DFT results

formula & case & functional & remark & E$_{TS}$ − E(gas-phase reactant) [eV] \\
\hline
MoOCl$_{4}$* → MoOCl$_{3}$* + Cl* on Mo(110) already carrying 5.3 × 10¹⁴ O adatoms/cm² & 1.12 nm² of surface per periodic cell & optB88-vdW//rev-vdW-DF2 & the same calculation in rev-vdW-DF2 missed its lab check on clean surfaces' barriers; the layer rearranges into a higher form than its reference, and a lower one may exist & -4.81 \\